PtAgBi2O6 [R3] was studied in OFR2 (remark: doubtful: the average over energy may be far from the value at the Fermi level itself, and can even change the other way), where its density of states within about 0.4 eV of the Fermi level equals 0.304 states/eV per atom.
Within DFT (LDA), substitutional Cl on the N site (ClN) in gallium nitride (GaN) (5.56% Cl) is found to have a net spin moment of the cell of 0.000 μB and a largest spin moment on one atom of 0.000 μB.
A15 W3Si was studied in r²SCAN+D3(BJ), where its density of states within about 0.4 eV of the Fermi level equals 0.406 states/eV per atom.
Within hybrid DFT (HSE06), a neutral vacant Br site (VBr) (site 1 of 3) in potassium copper bromide (K2CuBr3) [Pnma, no. 62] (48-atom cell, from the pure elements) (remark: doubtful: it includes the strain energy of another functional's geometry) is found to have a formation energy of 3.8 eV.
Neutral antisite Cu on the Ir sublattice (CuIr) in Ba2IrCu intermetallic [R3m, no. 160] (28-atom cell) was studied in optB88-vdW, where its density of states within about 0.4 eV of the Fermi level equals 0.603 states/eV per atom.
Within PET-OMat-S (machine-learned potential), magnesium hafnium arsenide (MgHfAs2) [R-3m, no. 166] is found to have a shear modulus (Hill average) of 45.08 GPa, a Young's modulus (Hill average) of 113.4 GPa, an elastic constant C11 of 144.4 GPa, an elastic constant C12 of 39.38 GPa, an elastic constant C13 of 51.65 GPa and an elastic constant C33 of 127.2 GPa.
Within DFT (LDA), a neutral vacant vanadium site (Va_V) in V2Ni13 intermetallic [P-1, no. 2] (30-atom cell) is found to have a density of states within about 0.4 eV of the Fermi level of 1.534 states/eV per atom, a spin polarisation near the Fermi level of -11.03 %, a net spin moment of the cell of 3.044 μB and a largest spin moment on one atom of 0.294 μB.
Within CHGNet 0.3.0+D3(BJ) (machine-learned potential), Sn6Rh6SbS5 [P1, no. 1] (close pair) is found to have an interaction energy of the pair (negative for attraction) of -0.047 eV.
Within DSH, substitutional Ca on the Lu site (CaLu) in francium lutetium sulfide (FrLuS2) [P6_3/mmc, no. 194] (1 in 8) (remark: doubtful: the k-mesh, or the interpolation on it, may be too coarse) is found to have a computed widest gap near the Fermi level of 3.003 eV, a net spin moment of the cell of 0.500 μB and a largest spin moment on one atom of 0.072 μB.
Within DFT (PBEsol), substitutional Co on the vanadium site (Co_V) in VNb4C2N3 [P3m1, no. 156] (1 in 4) is found to have a density of states within about 0.4 eV of the Fermi level of 0.412 states/eV per atom, a spin polarisation near the Fermi level of 0.54 % and a largest spin moment on one atom of 0.648 μB.
A free-standing 2D crystal of TiP2O6F2 [P-3m1, no. 164] (1 layer) was studied in DFT (LDA), where its hole mass (harmonic mean over directions) equals 1.238 m_e.
Within DFT (PBEsol), lithium thallium iodide (Li2TlI3) [P-4m2, no. 115] is found to have a hole mass (harmonic mean over directions) of 0.824 m_e, a shear modulus (Hill average) of 5.95 GPa, a Young's modulus (Hill average) of 16.11 GPa, an elastic constant C11 of 30.98 GPa, an elastic constant C12 of 9.59 GPa and an elastic constant C13 of 13.64 GPa.